Simulation summary

compound & space group & system & method & remark & result \\
\hline
orthorhombic Pt$_{7}$Zn$_{12}$ & Pbam, orthorhombic & - & r²SCAN & - & Pt-5d N(E$_{F}$) per eV per Pt atom 0.16; Zn-3d N(E$_{F}$) per eV per Zn atom 0.006 \\
A15 W$_{3}$Si & Pm$\bar{3}$n, cubic & - & r²SCAN & - & ε$_{2}$ at 0.5 eV excluding the intraband (Drude) term 68; ε$_{2}$ at 0.75 eV excluding the intraband (Drude) term 35; ε$_{2}$ at 1 eV excluding the intraband (Drude) term 31; ε$_{2}$ at 1.25 eV excluding the intraband (Drude) term 28; ε$_{2}$ at 1.5 eV excluding the intraband (Drude) term 17; ε$_{2}$ at 2 eV excluding the intraband (Drude) term 24 \\
orthorhombic MgCuAl & Fmmm, orthorhombic & - & r²SCAN & - & ε$_{2}$ at 0.5 eV excluding the intraband (Drude) term 67; ε$_{2}$ at 0.75 eV excluding the intraband (Drude) term 74; ε$_{2}$ at 1 eV excluding the intraband (Drude) term 50; ε$_{2}$ at 1.25 eV excluding the intraband (Drude) term 38; ε$_{2}$ at 1.5 eV excluding the intraband (Drude) term 31; ε$_{2}$ at 2 eV excluding the intraband (Drude) term 29 \\
tetragonal SbF$_{3}$ & P4/nmm, tetragonal & - & r2SCAN+rVV10 & - & splitting of the top two valence bands 2.72 eV \\
tetragonal Na$_{5}$YMo$_{4}$O$_{16}$ & I4$_{1}$/a, tetragonal & - & r²SCAN & - & energy above the convex hull 0.0 meV/atom; crystal binding energy relative to isolated atoms 5.40 eV/atom; mass density 3.82 g/cc \\
NbNi14Sn & P4/mmm & - & r²SCAN & - & enthalpy of formation -0.1 eV/atom \\
MgCo(OH)2Cl2 & P3m1 & - & r2SCAN+U+rVV10 & - & electric field gradient (EFG) V$_{zz}$ at magnesium nuclei 1.29 ×10²¹ V/m²; quadrupole asymmetry parameter for magnesium 0.00; magnitude of C$_{Q}$(Mg) 6.20 MHz; Mg NQR frequency ν$_{NQR}$ (highest line) 1.86 MHz; electric field gradient (EFG) V$_{zz}$ at cobalt nuclei 8.36 ×10²¹ V/m²; quadrupole asymmetry parameter for cobalt 0.00 \\
orthorhombic SrCm$_{2}$O$_{4}$ & Cmcm, orthorhombic & - & HSE & - & computed smallest direct band-gap energy E$_{g}$,dir 3.69 eV; computed energy gap including spin-orbit interaction 3.16 eV \\
monoclinic RaBeSiO$_{4}$ & Cm, monoclinic & - & r²SCAN & - & effective hole mass parallel to b 1.1 m0; hole eff. mass (11° from bc-plane normal) 2.2 m0; valence-band hole effective mass at an angle of 11° to c 6.1 m0 \\
Mg6RhIn & R-3m & - & r²SCAN & metallic, and in good metals electrons carry most of the heat & Pugh ratio (K/G) 3.27; v$_{l}$ 4.60 km/s; transverse acoustic velocity 2.14 km/s; Debye-averaged speed of sound 2.41 km/s; θ$_{D}$ 268 K; κ$_{min}$ 0.69 W/(m·K) \\
tetragonal Ba$_{2}$IrInN & P4/mmm, tetragonal & Mössbauer signal from 193Ir nuclei & r2SCAN+rVV10 & - & isomer shift (IS) at the Ir site relative to Ir metal 1.67 mm/s \\
cubic Ca$_{6}$Si$_{2}$O & Fm$\bar{3}$m, cubic & - & r²SCAN & - & Si 3p PDOS per atom integrated over occupied states 4.4; occupied Si 3p band center relative to the valence band maximum -1.31 eV; O 2p PDOS per atom integrated over occupied states 5.4; occupied O 2p band center relative to the valence band maximum -5.20 eV \\
trigonal Zr$_{3}$Cu$_{4}$Zn$_{2}$ & P$\bar{3}$m1, trigonal & - & r²SCAN & - & σ$_{abs}$/V for a small spherical nanoparticle in water at λ = 400–700 nm 16 μm²/μm³; σ$_{abs}$/V for a small spherical nanoparticle in water at λ = 700–1350 nm 5.0 μm²/μm³ \\
tetragonal Y$_{2}$CoPdC & P4/mmm, tetragonal & - & r²SCAN & - & relative change in magnetic moment per unit volumetric strain, (dM/M)/(dV/V) 2.38; bulk modulus B 115 GPa \\
tetragonal Ba(OH)Br·2H$_{2}$O & P4/nmm, tetragonal & - & r2SCAN+rVV10 & - & stiffness coefficient c$_{11}$ 71.1 GPa; stiffness coefficient c$_{12}$ 19.1 GPa; stiffness coefficient c$_{13}$ 17.0 GPa; stiffness coefficient c$_{33}$ 39.4 GPa; stiffness coefficient c$_{44}$ 7.6 GPa; stiffness coefficient c$_{66}$ 22.0 GPa \\
beta-SrNH & - & - & GW (G0W0 from r2SCAN) & - & computed band gap E$_{g}$ 3.9 eV \\
tetragonal ordered CaSe$_{0.75}$S$_{0.25}$ & P4/mmm, tetragonal & - & r2SCAN+rVV10 shifted to the HSE06 gap & - & refractive index in the long-wavelength limit 2.22; high-frequency dielectric constant ε$_{∞}$ 4.94; n at 589 nm 2.32; zero-frequency electronic birefringence Δn(0) 0.001; birefringence value (Δn) at λ = 589 nm 0.002; Abbe coefficient 16 \\
Ba3ScGa2O8 & C2/m & - & r²SCAN & - & magnetic moment 0.1 Bohr magnetons per atom \\
orthorhombic Nb$_{6}$SnSb & Amm2, orthorhombic & - & r²SCAN & - & ε$_{2}$ at 3 eV excluding the intraband (Drude) term 20; ε$_{2}$ at 5 eV excluding the intraband (Drude) term 13 \\
orthorhombic YPtCu & Cmcm, orthorhombic & - & r²SCAN & - & Y 4d PDOS per atom integrated over occupied states 2.1; mean energy of the filled yttrium 4d states measured from the Fermi level -2.83 eV; Pt 5d PDOS per atom integrated over occupied states 9.1; mean energy of the filled platinum 5d states measured from the Fermi level -3.59 eV; Cu 3d PDOS per atom integrated over occupied states 9.7; mean energy of the filled copper 3d states measured from the Fermi level -2.74 eV \\
perovskite KCuF$_{3}$ & I4/mcm, tetragonal & - & r2SCAN shifted to the HSE06 gap & - & ordinary refractive index at 589 nm 1.71; refractive index along the c axis at 589 nm 1.66 \\
orthorhombic Ca$_{2}$MgSb$_{2}$ & Cmc2$_{1}$, orthorhombic & - & r2SCAN+rVV10 & - & stiffness coefficient c$_{11}$ 96.1 GPa; stiffness coefficient c$_{12}$ 32.2 GPa; stiffness coefficient c$_{13}$ 27.2 GPa; stiffness coefficient c$_{22}$ 71.5 GPa; stiffness coefficient c$_{23}$ 23.2 GPa; stiffness coefficient c$_{33}$ 32.3 GPa \\
rhombohedral Ba$_{2}$BN$_{2}$Br & R$\bar{3}$m, rhombohedral & - & r2SCAN+rVV10 shifted to the HSE06 gap & - & refractive index in the long-wavelength limit 1.89; high-frequency dielectric constant ε$_{∞}$ 3.58; n at 589 nm 1.94; zero-frequency electronic birefringence Δn(0) 0.076; birefringence value (Δn) at λ = 589 nm 0.087; Abbe coefficient 26 \\
monoclinic ScOsO$_{4}$ & P2$_{1}$/c, monoclinic & - & r2SCAN shifted to the HSE06 gap & - & computed absorption onset relative to the band gap 0.10 eV; photon energy at which the direct absorption coefficient reaches 10 μm⁻¹ 2.23 eV; direct optical absorption coefficient α at λ = 589 nm 0.00 per μm; η$_{max}$ of an ideal 0.5 μm thick solar cell (direct transitions only) 17.3 % \\